We ran r²SCAN on Cl2I4Rb2Zr (space group C2/m, #12) and found that its calculated band gap is 2.26 eV.

When Mg2N2Zr (space group P-3m1, #164) (-1% uniaxial strain along [0001]) is calculated with HSE06, the calculated band gap is 0.00 eV.

We ran DD-r2SCANH on AlInGaBAs4 (space group Pm) (at 3 GPa) and found that its calculated band gap is 1.00 eV.

When CuGa2Pd2Y (space group P-3m1, #164) is calculated with HSE06, the calculated band gap is 0.00 eV.

When HfNb5S12TaZr (space group P1, #1) is calculated with HSE06, the calculated band gap is 1.09 eV.

When AsBa2O6Ta (space group Fm-3m, #225) is calculated with HSEsol+SOC, the calculated band gap is 3.20 eV.

When BiGaO3 (space group Pmc21, #26) is calculated with TASK, the calculated band gap is 3.91 eV.

When Ga3B2As4Sb (space group Cm) is calculated with HISS, the calculated band gap is 0.90 eV.

When AuRuVZn (space group F-43m, #216) is calculated with HSE06, the calculated band gap is 0.00 eV.

We ran r²SCAN on GeNiPdSi (space group Pmn21, #31) and found that its calculated band gap is 0.00 eV.

We ran HSE06 on Hf3NbCN3 (space group I4mm) and found that its calculated band gap is 0.00 eV.

When S3Se3Sn2Ti (space group P3m1, #156) is calculated with r2SCAN0 (remark: doubtful), the calculated band gap is 1.92 eV.